DFT results

Q: What does DD-r2SCANH with spin-orbit coupling give for ordered Mg₀.₇₅Hg₀.₂₅Te (space group P-43m, No. 215)?
A: The excess of the least direct gap over the band gap by DD-r2SCANH is 0.00 eV.

Task: estimate the r2SCAN+rVV10 result for Sr₂Zn(OH)₆ (space group P2₁/c, No. 14).
Answer: volume 9.3 Å³/atom

Q: What does HSE06 give for InGeO₃ (space group P-31m, No. 162)?
A: The theoretical least direct gap is 3.01 eV and the theoretical band gap with spin-orbit coupling is 2.72 eV.

Q: What does HSE06 give for NdAsO₄ (space group P2₁/c, No. 14) (remark: 4f levels left out)?
A: The theoretical band gap is 6.23 eV.

Task: estimate the r²SCAN result for CsCuHfSe3 (space group Cmcm).
Answer: density 6.35 g/cm³, energy above competing phases -19 meV/atom and cohesive energy 4.42 eV/atom

Task: estimate the Meep, on r2SCAN+U with the gap of HSE06 result for Cr₂Sb₂O₁₁ (space group R-3m, No. 166).
Answer: wire-grid extinction ratio at 193 nm 27.5 dB and wire-grid transmittance at 193 nm 30 %

Q: What does r²SCAN give for BaMg2F6 (space group P4/mmm)?
A: The formation energy is -3.92 eV/atom.

Q: What does r²SCAN give for NaPt₃Be₂ (space group P4/mmm, No. 123)?
A: The density is 12.88 g/cm³, the energy above competing phases is 24 meV/atom, the cohesive energy is 4.89 eV/atom and the states at Fermi level is 0.24 per eV per atom.

Task: estimate the Boltzmann equation in r2SCAN result for Sc₆WO₁₂ (space group R-3, No. 148).
Answer: share of the lattice thermal conductivity that is tunnelling between modes at 300 K by the Boltzmann equation in r2SCAN 14.00 %, ratio of the best direction's lattice thermal conductivity to the worst's at 300 K by the Boltzmann equation in r2SCAN 1.31, lattice thermal conductivity in its worst direction at 300 K by the Boltzmann equation in r2SCAN 5.41 W/(m K), mean width of the phonons, as a share of their frequency, at 300 K by the Boltzmann equation in r2SCAN 2.60 % and mean lattice thermal conductivity in r2SCAN at 300 K 5.97 W/(m K)

Task: estimate the r²SCAN result for RbHfTe₂ (space group R-3m, No. 166) (treated as non-magnetic).
Answer: density 6.62 g/cm³, cohesive energy 3.96 eV/atom and states at Fermi level 0.532 per eV per atom

Q: What does r²SCAN give for La₂GaN₃ (space group C2/c, No. 15)?
A: The electron mass in the lightest direction is 0.94 mₑ, the electron mass in the heaviest direction is 1.60 mₑ, the electrons' distance to the next band at their edge is 0.11 eV, the electrons' least distance to the next band, among the states near their edge is 0.00 eV, the distance from the electrons' edge to the other spin's is 0.00 eV and the hole mass in the lightest direction is 0.58 mₑ.

Q: What does r²SCAN give for MnN (space group F-43m, No. 216)?
A: The shear modulus is 38 GPa and the Young's modulus is 106 GPa.

Q: What does HSE06 give for SrGa₄Se₇ (space group Pc, No. 7)?
A: The theoretical least direct gap is 2.62 eV.

Q: What does r2SCANh give for ordered Mg₀.₈Hg₀.₂S (space group Cmc2₁, No. 36) (remark: without LO-TO splitting)?
A: The highest zone-center phonon frequency is 381 cm-1.

Q: What does r²SCAN give for Ti6Ga2O (space group Fm-3m)?
A: The density is 5.55 g/cm³, the energy above competing phases is 27 meV/atom and the cohesive energy is 5.02 eV/atom.

Q: What does r²SCAN give for Zn₃Mn₉O₁₆ (space group P-4m2, No. 115)?
A: The shear modulus is 58 GPa and the Young's modulus is 154 GPa.